Calculated properties

PET-MAD-S 1.6 (machine-learned potential) predicts that SrRhGa [P4/nmm, No. 129] has a bulk modulus K of 37 GPa. r2SCAN-L gives Cu2ZrTe3 [C2/m] (remark: doubtful: it includes the strain energy of another functional's geometry) a formation energy of -0.58 eV atom⁻¹. DFT-LDA gives Pt$_{2}$Al$_{3}$ [P$\bar{3}$m1, No. 164] a mean density of states in a window of roughly ±0.4 eV centred on E$_{F}$ of 0.192 states/eV per atom. r²SCAN gives a $\mathrm{Ga_{Zn}}$ center (site 2 of 3) in CdHg$_{2}$Zn$_{3}$S$_{6}$ [P3m1, No. 156] (1 out of 9) (remark: doubtful) a ΔE$_{sub}$ of 1.31 eV. HSE gives In substituting for Sn in CaCuSn [Pnma] (1 in 8) a mean density of states in a window of roughly ±0.4 eV centred on E$_{F}$ of 0.342 states/eV per atom. r2SCAN+D3(BJ)+SOC predicts that a $\mathrm{Lu_{Sc}}$ center in CaScZn$_{4}$ [F$\bar{4}$3m, No. 216] (1 out of 4) has a ΔE$_{sub}$ of 0.03 eV. HSE gives Ir$_{6}$Al$_{2}$B [Fm$\bar{3}$m, No. 225] (remark: doubtful: it includes the strain energy of another functional's geometry) a formation energy of -0.55 eV atom⁻¹. TPSS gives a neutral Al-on-Mo antisite in WMo2Al [Fm-3m] (32-atom cell, from the pure elements) (remark: doubtful: it includes the strain energy of another functional's geometry) a formation energy of -0.14 eV.